Calculated properties

rev-vdW-DF2 run on cleavage of bromine from surface-bound SiBr₂I, with SiBrI and Br both staying adsorbed, on NbSi₂(10-12) terminated by silicon finished: Si-Br distance in the transition state (breaking bond) = 2.71 Å, magnitude of the transition state's imaginary frequency (rigid slab) = 68 cm-1, net Bader charge on the adsorbate in the transition state = -0.59 e, zero-point correction to the forward barrier = -0.01 eV
rev-vdW-DF2 run on the reaction SiBr3Cl* → SiBr2Cl* + Br* on Si-terminated TiSi(210) (axes b < c < a) (remark: the saddle is mainly another motion than the bond's breaking) finished: Si-Br distance in the transition state (breaking bond) = 2.30 Å, magnitude of the transition state's imaginary frequency (rigid slab) = 20 cm-1, net Bader charge on the adsorbate in the transition state = -0.15 e, zero-point correction to the forward barrier = -0.01 eV
rev-vdW-DF2 run on dissociation of adsorbed SiBr(CH₃)₃ into adsorbed Si(CH₃)₃ and Br on W(110) finished: Si-Br distance in the transition state (breaking bond) = 2.66 Å, magnitude of the transition state's imaginary frequency (rigid slab) = 105 cm-1, net Bader charge on the adsorbate in the transition state = -0.15 e, zero-point correction to the forward barrier = -0.02 eV
rev-vdW-DF2 run on the reaction SiBr3I* → SiBr2I* + Br* on Si-terminated hexagonal MoSi2(10-11) (remark: the surface itself rearranges) finished: Si-Br distance in the transition state (breaking bond) = 2.56 Å, magnitude of the transition state's imaginary frequency (rigid slab) = 25 cm-1, net Bader charge on the adsorbate in the transition state = -0.38 e, zero-point correction to the forward barrier = -0.03 eV